We ran r²SCAN on HSE06 geometries on a Fe_Hf center in HfSiO₄ (I4₁/amd) (spin-7/2 center with charge +1 and roughly C1 symmetry) and found that its net spin magnetization summed over all Fe sites is 4.24 electrons, its net spin magnetization summed over all Hf sites is -0.01 electrons, its net spin magnetization summed over all O sites is 2.77 electrons and its net spin magnetization summed over all Si sites is 0.01 electrons.